With PBEsol on HSE06 geometries, we obtain for the zinc–vacancy pair in diamond cubic Si (charge -2, spin 1, about C3v symmetry, nucleus: Si with 3 Si at 2.33 to 2.36 Å and 1 Zn at 2.38 Å, 4.33 Å from the atom with the most spin, mean of 3 alike) a N↑ − N↓ in the atom's Voronoi cell of 0.038 electrons.
With HSE06, we obtain for a chromium-on-gallium substitution in wurtzite GaN in P63mc (charge +1, spin 1, about C3v symmetry, nucleus: Cr with 4 N at 1.87 to 1.88 Å, part of the defect and with the most spin) a N↑ − N↓ in the atom's Voronoi cell of 2.014 electrons, a net s-electron spin within the atom's projector augmented-wave sphere of 0.021 electrons, an atomic p spin population ρp (PAW sphere) of 0.003 electrons and a d-orbital spin population in the atom's PAW sphere of 1.995 electrons.
With PBEsol on HSE06 geometries, we obtain for a nitrogen-on-oxygen substitution adjacent to a silicon-on-hafnium substitution in monoclinic HfO2 in P21/c (charge 0, spin 1/2, on the O site with 4 Hf at a mean 2.20 Å, about C1 symmetry, nucleus: Hf with 6 O at 2.01 to 2.30 Å and 1 N at 2.38 Å, 2.38 Å from the atom with the most spin) (remark: this charge is never the stable one) a N↑ − N↓ in the atom's Voronoi cell of 0.003 electrons.
Calculations on interstitial Ti in 4H-SiC in P63mc (4H polytype, charge +1, spin 3/2, about C3v symmetry, nucleus: C with 4 Si at 1.86 to 1.89 Å, 3.94 Å from the atom with the most spin, mean of 3 alike) with r2SCAN on HSE06 geometries yield a N↑ − N↓ in the atom's Voronoi cell of 0.009 electrons.
Calculations on Ta on Si's site in β-Si3N4 in P63/m (charge 0, spin 1/2, about Cs symmetry, nucleus: Si with 4 N at 1.69 to 1.74 Å, 3.04 Å from the atom with the most spin, mean of 2 alike) with PBEsol on HSE06 geometries yield a N↑ − N↓ in the atom's Voronoi cell of 0.014 electrons.
Calculations on B on Ge's site next to interstitial H in zinc-blende SiGe in F-43m (an ordered alloy, charge -1, spin 1/2, about C3v symmetry, nucleus: Si with 4 Ge at 2.40 to 2.41 Å, 6.79 Å from the atom with the most spin, mean of 3 alike) with HSE06 (remark: this charge is never the stable one; probably depends on the cell's size) yield a N↑ − N↓ in the atom's Voronoi cell of 0.001 electrons and a net s-electron spin within the atom's projector augmented-wave sphere of 0.001 electrons.
Calculations on a zinc-on-gallium substitution in monoclinic Ga2O3 (charge +1, spin 1, on the Ga site with 4 O at a mean 1.84 Å, about Cs symmetry, nucleus: Ga with 6 O at 1.92 to 2.06 Å, 2.04 Å from the atom with the most spin, mean of 2 alike) with HSE06 yield a N↑ − N↓ in the atom's Voronoi cell of -0.005 electrons, a net s-electron spin within the atom's projector augmented-wave sphere of -0.003 electrons and an atomic p spin population ρp (PAW sphere) of -0.005 electrons.
With r2SCAN on HSE06 geometries, we obtain for a carbon-on-silicon substitution adjacent to a fluorine-on-oxygen substitution in low quartz (O2Si) (charge 0, spin 1/2, about C1 symmetry, nucleus: Si with 4 O at 1.61 to 1.64 Å, 2.67 Å from the atom with the most spin) a N↑ − N↓ in the atom's Voronoi cell of 0.005 electrons.